Calculated properties

- A15 Nb3In, r²SCAN geometry: LAK + Boltzmann transport with a constant mean free path (remark: not checked against measurements; the lattice has imaginary phonons at 295 K in one or more functionals) three-axis-averaged transverse orbital Δρ/ρ(0) at Bℓ = 100 T nm (ℓ the mean free path) 2.4 %, three-axis-averaged transverse orbital Δρ/ρ(0) at Bℓ = 1000 T nm (ℓ the mean free path) 61 %, three-axis-averaged longitudinal orbital magnetoresistance at Bλ = 100 T·nm 0.86 %, three-axis-averaged longitudinal orbital magnetoresistance at Bλ = 1000 T·nm 9.3 %
- rhombohedral Li2AgGe [No. 166], r²SCAN geometry: HSE06 + Boltzmann transport with a constant mean free path (remark: not checked against measurements) three-axis-averaged transverse orbital Δρ/ρ(0) at Bℓ = 100 T nm (ℓ the mean free path) 1.6 %, three-axis-averaged transverse orbital Δρ/ρ(0) at Bℓ = 1000 T nm (ℓ the mean free path) 56 %, three-axis-averaged longitudinal orbital magnetoresistance at Bλ = 100 T·nm 1.3 %, three-axis-averaged longitudinal orbital magnetoresistance at Bλ = 1000 T·nm 20 %
- monoclinic CaPtSi [No. 14], relaxed using the r2SCAN functional, b the shortest axis and c the longest: LAK + Boltzmann transport with a constant mean free path (remark: not checked against measurements) three-axis-averaged transverse orbital Δρ/ρ(0) at Bℓ = 100 T nm (ℓ the mean free path) 1.3 %, three-axis-averaged transverse orbital Δρ/ρ(0) at Bℓ = 1000 T nm (ℓ the mean free path) 62 %, three-axis-averaged longitudinal orbital magnetoresistance at Bλ = 100 T·nm 0.48 %, three-axis-averaged longitudinal orbital magnetoresistance at Bλ = 1000 T·nm 13 %
- orthorhombic Ba3Al2Sn2 [No. 71], r2SCAN-relaxed structure, a < b < c: PBEsol + Boltzmann transport with a constant mean free path (remark: not checked against measurements) three-axis-averaged transverse orbital Δρ/ρ(0) at Bℓ = 100 T nm (ℓ the mean free path) 1.1 %, three-axis-averaged transverse orbital Δρ/ρ(0) at Bℓ = 1000 T nm (ℓ the mean free path) 44 %, three-axis-averaged longitudinal orbital magnetoresistance at Bλ = 100 T·nm 0.27 %, three-axis-averaged longitudinal orbital magnetoresistance at Bλ = 1000 T·nm 6.3 %
- Ti2InN [P63/mmc], r2SCAN structure: LAK + Boltzmann transport with a constant mean free path (remark: not checked against measurements) three-axis-averaged transverse orbital Δρ/ρ(0) at Bℓ = 100 T nm (ℓ the mean free path) 1.2 %, three-axis-averaged transverse orbital Δρ/ρ(0) at Bℓ = 1000 T nm (ℓ the mean free path) 38 %, three-axis-averaged longitudinal orbital magnetoresistance at Bλ = 100 T·nm 0.41 %, three-axis-averaged longitudinal orbital magnetoresistance at Bλ = 1000 T·nm 9.2 %
- epsilon1-copper germanide, at the r2SCAN equilibrium geometry, lattice constants ordered a < c < b: r2SCAN+SOC + Boltzmann transport with a constant mean free path (remark: not checked against measurements) three-axis-averaged transverse orbital Δρ/ρ(0) at Bℓ = 100 T nm (ℓ the mean free path) 2.6 %, three-axis-averaged transverse orbital Δρ/ρ(0) at Bℓ = 1000 T nm (ℓ the mean free path) 47 %, three-axis-averaged longitudinal orbital magnetoresistance at Bλ = 100 T·nm 1.1 %, three-axis-averaged longitudinal orbital magnetoresistance at Bλ = 1000 T·nm 19 %
- cubic LiIrGa2 [No. 225], r²SCAN geometry: r2SCAN + Boltzmann transport with a constant mean free path (remark: not checked against measurements) three-axis-averaged transverse orbital Δρ/ρ(0) at Bℓ = 100 T nm (ℓ the mean free path) 0.38 %, three-axis-averaged transverse orbital Δρ/ρ(0) at Bℓ = 1000 T nm (ℓ the mean free path) 15 %, three-axis-averaged longitudinal orbital magnetoresistance at Bλ = 100 T·nm 0.29 %, three-axis-averaged longitudinal orbital magnetoresistance at Bλ = 1000 T·nm 11 %
- cubic YPd3S4 [No. 223], r²SCAN geometry: HSE06 + Boltzmann transport with a constant mean free path (remark: not checked against measurements) three-axis-averaged transverse orbital Δρ/ρ(0) at Bℓ = 100 T nm (ℓ the mean free path) 3.1 %, three-axis-averaged transverse orbital Δρ/ρ(0) at Bℓ = 1000 T nm (ℓ the mean free path) 70 %, three-axis-averaged longitudinal orbital magnetoresistance at Bλ = 100 T·nm 1.7 %, three-axis-averaged longitudinal orbital magnetoresistance at Bλ = 1000 T·nm 17 %
- D024 ZrPt3 [No. 194], r²SCAN geometry: r2SCAN+SOC + Boltzmann transport with a constant mean free path (remark: not checked against measurements) three-axis-averaged transverse orbital Δρ/ρ(0) at Bℓ = 100 T nm (ℓ the mean free path) 1.4 %, three-axis-averaged transverse orbital Δρ/ρ(0) at Bℓ = 1000 T nm (ℓ the mean free path) 68 %, three-axis-averaged longitudinal orbital magnetoresistance at Bλ = 100 T·nm 0.27 %, three-axis-averaged longitudinal orbital magnetoresistance at Bλ = 1000 T·nm 5.3 %
- IrSb [P63/mmc], r2SCAN structure: r2SCAN+SOC + Boltzmann transport with a constant mean free path (remark: not checked against measurements; the lattice has imaginary phonons at 295 K in one or more functionals) three-axis-averaged transverse orbital Δρ/ρ(0) at Bℓ = 100 T nm (ℓ the mean free path) 0.78 %, three-axis-averaged transverse orbital Δρ/ρ(0) at Bℓ = 1000 T nm (ℓ the mean free path) 24 %, three-axis-averaged longitudinal orbital magnetoresistance at Bλ = 100 T·nm 0.089 %, three-axis-averaged longitudinal orbital magnetoresistance at Bλ = 1000 T·nm 3.6 %
- Pd5HgSe [P4/mmm], r2SCAN structure: HSE06 + Boltzmann transport with a constant mean free path (remark: not checked against measurements) three-axis-averaged transverse orbital Δρ/ρ(0) at Bℓ = 100 T nm (ℓ the mean free path) 2.1 %, three-axis-averaged transverse orbital Δρ/ρ(0) at Bℓ = 1000 T nm (ℓ the mean free path) 45 %, three-axis-averaged longitudinal orbital magnetoresistance at Bλ = 100 T·nm 0.57 %, three-axis-averaged longitudinal orbital magnetoresistance at Bλ = 1000 T·nm 12 %
- AlB2-type MgB2 [P6/mmm], r2SCAN structure: HSE06 + Boltzmann transport with a constant mean free path (remark: not checked against measurements) three-axis-averaged transverse orbital Δρ/ρ(0) at Bℓ = 100 T nm (ℓ the mean free path) 0.24 %, three-axis-averaged transverse orbital Δρ/ρ(0) at Bℓ = 1000 T nm (ℓ the mean free path) 15 %, three-axis-averaged longitudinal orbital magnetoresistance at Bλ = 100 T·nm 0.070 %, three-axis-averaged longitudinal orbital magnetoresistance at Bλ = 1000 T·nm 4.3 %
- cubic ScRh3C [No. 221], r²SCAN geometry: PBEsol + Boltzmann transport with a constant mean free path (remark: not checked against measurements; its Fermi surface is small, so slight doping could change this greatly) three-axis-averaged transverse orbital Δρ/ρ(0) at Bℓ = 100 T nm (ℓ the mean free path) 3.7 %, three-axis-averaged transverse orbital Δρ/ρ(0) at Bℓ = 1000 T nm (ℓ the mean free path) 120 %, three-axis-averaged longitudinal orbital magnetoresistance at Bλ = 100 T·nm 1.1 %, three-axis-averaged longitudinal orbital magnetoresistance at Bλ = 1000 T·nm 11 %
- rhombohedral Zr3O [No. 167], r²SCAN geometry: r2SCAN+SOC + Boltzmann transport with a constant mean free path (remark: not checked against measurements) three-axis-averaged transverse orbital Δρ/ρ(0) at Bℓ = 100 T nm (ℓ the mean free path) 2.5 %, three-axis-averaged transverse orbital Δρ/ρ(0) at Bℓ = 1000 T nm (ℓ the mean free path) 71 %, three-axis-averaged longitudinal orbital magnetoresistance at Bλ = 100 T·nm 0.96 %, three-axis-averaged longitudinal orbital magnetoresistance at Bλ = 1000 T·nm 13 %
- hexagonal Hf5Si3 [No. 193], r²SCAN geometry: r2SCAN + Boltzmann transport with a constant mean free path (remark: not checked against measurements) three-axis-averaged transverse orbital Δρ/ρ(0) at Bℓ = 100 T nm (ℓ the mean free path) 2.3 %, three-axis-averaged transverse orbital Δρ/ρ(0) at Bℓ = 1000 T nm (ℓ the mean free path) 42 %, three-axis-averaged longitudinal orbital magnetoresistance at Bλ = 100 T·nm 1.0 %, three-axis-averaged longitudinal orbital magnetoresistance at Bλ = 1000 T·nm 14 %
- fcc copper, r²SCAN geometry: r2SCAN + Boltzmann transport with a constant mean free path (remark: not checked against measurements) three-axis-averaged transverse orbital Δρ/ρ(0) at Bℓ = 100 T nm (ℓ the mean free path) 0.027 %, three-axis-averaged transverse orbital Δρ/ρ(0) at Bℓ = 1000 T nm (ℓ the mean free path) 2.0 %, three-axis-averaged longitudinal orbital magnetoresistance at Bλ = 100 T·nm 0.062 %, three-axis-averaged longitudinal orbital magnetoresistance at Bλ = 1000 T·nm 4.7 %
- hexagonal La7Ir3 [No. 186], r²SCAN geometry: r2SCAN + Boltzmann transport with a constant mean free path (remark: not checked against measurements) three-axis-averaged transverse orbital Δρ/ρ(0) at Bℓ = 100 T nm (ℓ the mean free path) 7.0 %, three-axis-averaged transverse orbital Δρ/ρ(0) at Bℓ = 1000 T nm (ℓ the mean free path) 150 %, three-axis-averaged longitudinal orbital magnetoresistance at Bλ = 100 T·nm 2.6 %, three-axis-averaged longitudinal orbital magnetoresistance at Bλ = 1000 T·nm 34 %
- Mo5Ge3 [I4/mcm], r2SCAN structure: r2SCAN+SOC + Boltzmann transport with a constant mean free path (remark: not checked against measurements) three-axis-averaged transverse orbital Δρ/ρ(0) at Bℓ = 100 T nm (ℓ the mean free path) 2.2 %, three-axis-averaged transverse orbital Δρ/ρ(0) at Bℓ = 1000 T nm (ℓ the mean free path) 58 %, three-axis-averaged longitudinal orbital magnetoresistance at Bλ = 100 T·nm 1.2 %, three-axis-averaged longitudinal orbital magnetoresistance at Bλ = 1000 T·nm 21 %
- triclinic BiPd2O4 [No. 2], r2SCAN-relaxed structure, a < b < c: r2SCAN + Boltzmann transport with a constant mean free path (remark: not checked against measurements; it has a gap, or nearly one, in some functional, so may be no metal) three-axis-averaged transverse orbital Δρ/ρ(0) at Bℓ = 100 T nm (ℓ the mean free path) 1.6 %, three-axis-averaged transverse orbital Δρ/ρ(0) at Bℓ = 1000 T nm (ℓ the mean free path) 51 %, three-axis-averaged longitudinal orbital magnetoresistance at Bλ = 100 T·nm 0.90 %, three-axis-averaged longitudinal orbital magnetoresistance at Bλ = 1000 T·nm 22 %
- LuPtAl [Pnma], r2SCAN structure, axes b < a < c: HSE06 + Boltzmann transport with a constant mean free path (remark: not checked against measurements) three-axis-averaged transverse orbital Δρ/ρ(0) at Bℓ = 100 T nm (ℓ the mean free path) 1.9 %, three-axis-averaged transverse orbital Δρ/ρ(0) at Bℓ = 1000 T nm (ℓ the mean free path) 40 %, three-axis-averaged longitudinal orbital magnetoresistance at Bλ = 100 T·nm 0.61 %, three-axis-averaged longitudinal orbital magnetoresistance at Bλ = 1000 T·nm 9.1 %
- hexagonal Zr3Cu4Si2 [No. 189], r²SCAN geometry: r2SCAN+SOC + Boltzmann transport with a constant mean free path (remark: not checked against measurements) three-axis-averaged transverse orbital Δρ/ρ(0) at Bℓ = 100 T nm (ℓ the mean free path) 2.4 %, three-axis-averaged transverse orbital Δρ/ρ(0) at Bℓ = 1000 T nm (ℓ the mean free path) 75 %, three-axis-averaged longitudinal orbital magnetoresistance at Bλ = 100 T·nm 0.90 %, three-axis-averaged longitudinal orbital magnetoresistance at Bλ = 1000 T·nm 14 %
- rhombohedral Li5Tl2 [No. 166], r²SCAN geometry: r2SCAN + Boltzmann transport with a constant mean free path (remark: not checked against measurements) three-axis-averaged transverse orbital Δρ/ρ(0) at Bℓ = 100 T nm (ℓ the mean free path) 1.3 %, three-axis-averaged transverse orbital Δρ/ρ(0) at Bℓ = 1000 T nm (ℓ the mean free path) 39 %, three-axis-averaged longitudinal orbital magnetoresistance at Bλ = 100 T·nm 0.51 %, three-axis-averaged longitudinal orbital magnetoresistance at Bλ = 1000 T·nm 16 %
- Nb2AlC MAX phase, r²SCAN geometry: LAK + Boltzmann transport with a constant mean free path (remark: not checked against measurements) three-axis-averaged transverse orbital Δρ/ρ(0) at Bℓ = 100 T nm (ℓ the mean free path) 0.73 %, three-axis-averaged transverse orbital Δρ/ρ(0) at Bℓ = 1000 T nm (ℓ the mean free path) 28 %, three-axis-averaged longitudinal orbital magnetoresistance at Bλ = 100 T·nm 0.39 %, three-axis-averaged longitudinal orbital magnetoresistance at Bλ = 1000 T·nm 11 %
- Cu5Sn2Te7 [C2], r2SCAN structure, axes b < c < a: r2SCAN+SOC + Boltzmann transport with a constant mean free path (remark: not checked against measurements; without dispersion, so weakly bound layers or chains may lie too far apart) three-axis-averaged transverse orbital Δρ/ρ(0) at Bℓ = 100 T nm (ℓ the mean free path) 1.8 %, three-axis-averaged transverse orbital Δρ/ρ(0) at Bℓ = 1000 T nm (ℓ the mean free path) 45 %, three-axis-averaged longitudinal orbital magnetoresistance at Bλ = 100 T·nm 0.91 %, three-axis-averaged longitudinal orbital magnetoresistance at Bλ = 1000 T·nm 18 %
- hexagonal Lu5In3 [No. 193], r²SCAN geometry: r2SCAN+SOC + Boltzmann transport with a constant mean free path (remark: not checked against measurements; a lower, magnetic state may exist) three-axis-averaged transverse orbital Δρ/ρ(0) at Bℓ = 100 T nm (ℓ the mean free path) 3.9 %, three-axis-averaged transverse orbital Δρ/ρ(0) at Bℓ = 1000 T nm (ℓ the mean free path) 96 %, three-axis-averaged longitudinal orbital magnetoresistance at Bλ = 100 T·nm 1.5 %, three-axis-averaged longitudinal orbital magnetoresistance at Bλ = 1000 T·nm 25 %
- TaNi2TeSe [Pnma], r2SCAN structure, axes b < a < c: LAK + Boltzmann transport with a constant mean free path (remark: not checked against measurements; without dispersion, so weakly bound layers or chains may lie too far apart) three-axis-averaged transverse orbital Δρ/ρ(0) at Bℓ = 100 T nm (ℓ the mean free path) 1.9 %, three-axis-averaged transverse orbital Δρ/ρ(0) at Bℓ = 1000 T nm (ℓ the mean free path) 46 %, three-axis-averaged longitudinal orbital magnetoresistance at Bλ = 100 T·nm 1.2 %, three-axis-averaged longitudinal orbital magnetoresistance at Bλ = 1000 T·nm 14 %
- γ-MoC [P-6m2], r2SCAN structure: r2SCAN + Boltzmann transport with a constant mean free path (remark: not checked against measurements) three-axis-averaged transverse orbital Δρ/ρ(0) at Bℓ = 100 T nm (ℓ the mean free path) 0.39 %, three-axis-averaged transverse orbital Δρ/ρ(0) at Bℓ = 1000 T nm (ℓ the mean free path) 25 %, three-axis-averaged longitudinal orbital magnetoresistance at Bλ = 100 T·nm 0.023 %, three-axis-averaged longitudinal orbital magnetoresistance at Bλ = 1000 T·nm 0.71 %
- cubic BaOs4Sb12 [No. 204], r²SCAN geometry: r2SCAN + Boltzmann transport with a constant mean free path (remark: not checked against measurements) three-axis-averaged transverse orbital Δρ/ρ(0) at Bℓ = 100 T nm (ℓ the mean free path) 6.2 %, three-axis-averaged transverse orbital Δρ/ρ(0) at Bℓ = 1000 T nm (ℓ the mean free path) 100 %, three-axis-averaged longitudinal orbital magnetoresistance at Bλ = 100 T·nm 2.5 %, three-axis-averaged longitudinal orbital magnetoresistance at Bλ = 1000 T·nm 31 %
- orthorhombic La3Ru8B6 [No. 69], r2SCAN-relaxed structure, a < b < c: HSE06 + Boltzmann transport with a constant mean free path (remark: not checked against measurements) three-axis-averaged transverse orbital Δρ/ρ(0) at Bℓ = 100 T nm (ℓ the mean free path) 3.0 %, three-axis-averaged transverse orbital Δρ/ρ(0) at Bℓ = 1000 T nm (ℓ the mean free path) 69 %, three-axis-averaged longitudinal orbital magnetoresistance at Bλ = 100 T·nm 1.0 %, three-axis-averaged longitudinal orbital magnetoresistance at Bλ = 1000 T·nm 16 %
- Sc5Pd4Si6 [Immm], r2SCAN structure, axes a < b < c: PBEsol + Boltzmann transport with a constant mean free path (remark: not checked against measurements) three-axis-averaged transverse orbital Δρ/ρ(0) at Bℓ = 100 T nm (ℓ the mean free path) 3.3 %, three-axis-averaged transverse orbital Δρ/ρ(0) at Bℓ = 1000 T nm (ℓ the mean free path) 81 %, three-axis-averaged longitudinal orbital magnetoresistance at Bλ = 100 T·nm 1.5 %, three-axis-averaged longitudinal orbital magnetoresistance at Bλ = 1000 T·nm 28 %
- Ti2AlN [P63/mmc], r2SCAN structure: HSE06 + Boltzmann transport with a constant mean free path (remark: not checked against measurements) three-axis-averaged transverse orbital Δρ/ρ(0) at Bℓ = 100 T nm (ℓ the mean free path) 1.2 %, three-axis-averaged transverse orbital Δρ/ρ(0) at Bℓ = 1000 T nm (ℓ the mean free path) 35 %, three-axis-averaged longitudinal orbital magnetoresistance at Bλ = 100 T·nm 0.46 %, three-axis-averaged longitudinal orbital magnetoresistance at Bλ = 1000 T·nm 12 %
- cubic CuZr2S4 [No. 227], r²SCAN geometry: LAK + Boltzmann transport with a constant mean free path (remark: not checked against measurements) three-axis-averaged transverse orbital Δρ/ρ(0) at Bℓ = 100 T nm (ℓ the mean free path) 0.52 %, three-axis-averaged transverse orbital Δρ/ρ(0) at Bℓ = 1000 T nm (ℓ the mean free path) 18 %, three-axis-averaged longitudinal orbital magnetoresistance at Bλ = 100 T·nm 0.049 %, three-axis-averaged longitudinal orbital magnetoresistance at Bλ = 1000 T·nm 1.2 %